Computed values

Calculations on cubic BaSnO3 (Pm-3m, cubic) with r2SCAN yield a bulk modulus of 158 GPa. When it is measured, the bulk modulus is 145.87 GPa (cubic, ceramic, 298 K, about 95% dense, derived from measured E and G).

Calculations on monoclinic Ru3IrO8 (P2/m, monoclinic) with MACE-MPA-0 (machine-learned potential) yield a bulk modulus of 238 GPa.

Calculations on monoclinic Ti6C5N (C2/m, monoclinic) with PET-OMAD-S (machine-learned potential) yield a bulk modulus of 269 GPa.

With MACE-MPA-0+D3(BJ) (machine-learned potential), we obtain for orthorhombic MgCdAl2Ga2O8 (Imm2, orthorhombic) a bulk modulus of 172 GPa.

Calculations on orthorhombic ZrVZn (Imma, orthorhombic) with PET-OMat-S (machine-learned potential) yield a bulk modulus of 115 GPa.

Calculations on monoclinic ZrTiNb2N4 (C2/m, monoclinic) with PET-MAD-S 1.6 (machine-learned potential) yield a bulk modulus of 243 GPa.

With Stillinger-Weber (force field), we obtain for rhombohedral HgZnSeS (R3m, rhombohedral) a bulk modulus of 68 GPa.

Calculations on monoclinic In5GaSe6 (Cm, monoclinic) with PET-MAD-S 1.6+D3(BJ) (machine-learned potential) yield a bulk modulus of 29 GPa.

With PBEsol, we obtain for tetragonal MnCo (P4/mmm, tetragonal) a bulk modulus of 284 GPa.

Calculations on cubic SnSi7Ge8 (F-43m, cubic) with LDA yield a bulk modulus of 80 GPa.

With PBEsol, we obtain for tetragonal Mg2ZrO4 (I-42d, tetragonal) (remark: doubtful) a bulk modulus of 73 GPa.

With PBEsol, we obtain for monoclinic Na4Mg4SbP3 (Cm, monoclinic) a bulk modulus of 26 GPa.

With PBEsol, we obtain for Al5InP3As3 (Cm) a bulk modulus of 76 GPa.

Calculations on rhombohedral In2GaAl2As5 (R3m, rhombohedral) with PET-OMat-S (machine-learned potential) yield a bulk modulus of 57 GPa.

With SevenNet-l3i5 (machine-learned potential), we obtain for Hf4ZrSc3Si4Ge4 (Cm) a bulk modulus of 118 GPa.

With PET-OMAD-S+D3(BJ) (machine-learned potential), we obtain for monoclinic WMoS2Te2 (Cm, monoclinic) a bulk modulus of 67 GPa.

With PBE, we obtain for rhombohedral Li3NbTe3S (R3m, rhombohedral) a bulk modulus of 10 GPa.

With PBEsol, we obtain for tetragonal InGa2PAs2 (I-4m2, tetragonal) a bulk modulus of 68 GPa.

Calculations on Mo3ReS8 (Pmm2) with GFN1-xTB (tight binding) (remark: doubtful: it relaxed to a cell whose proportions differ from the given one's by over 8%) yield a bulk modulus of 52 GPa.

With PBEsol, we obtain for Na4Br3Cl (Pm-3m) a bulk modulus of 23 GPa.

With PET-OMat-S (machine-learned potential), we obtain for trigonal In3Al2GaP3As3 (P31m, trigonal) a bulk modulus of 60 GPa.

With LDA, we obtain for rhombohedral Ge2S3Se (R-3m, rhombohedral) a bulk modulus of 57 GPa.

With PBEsol, we obtain for monoclinic MgSiO3 (C2/m, monoclinic) a bulk modulus of 171 GPa. When MgSiO3 (orthorhombic perovskite, Pnma) is measured, the bulk modulus is 245 GPa (Brillouin spectroscopy).

Calculations on CoPtNi (I4mm) with PBEsol yield a bulk modulus of 246 GPa.

With PBE, we obtain for hexagonal Na2LiSn (P6_3/mmc, hexagonal) a bulk modulus of 18 GPa.

Calculations on rhombohedral CdZnNCl (R3m, rhombohedral) with MACE-MPA-0 (machine-learned potential) yield a bulk modulus of 28 GPa.

Calculations on monoclinic Sc2Ta2AlGa3Si4 (C2, monoclinic) with PET-OMAD-S (machine-learned potential) yield a bulk modulus of 122 GPa.

Calculations on CaLaSn (P63/mmc) with PET-MAD-S 1.6 (machine-learned potential) yield a bulk modulus of 45 GPa.

With EAM (force field), we obtain for orthorhombic CuAl5 (Cmmm, orthorhombic) a bulk modulus of 148 GPa.

With SevenNet-l3i5 (machine-learned potential), we obtain for BiAuO3 (Ama2) a bulk modulus of 60 GPa.

Calculations on cubic Sn4GeC3 (P-43m, cubic) with SevenNet-l3i5 (machine-learned potential) yield a bulk modulus of 98 GPa.

With MACE-MPA-0 (machine-learned potential), we obtain for monoclinic Ni3Ru5Ge2Si2 (Pm, monoclinic) a bulk modulus of 210 GPa.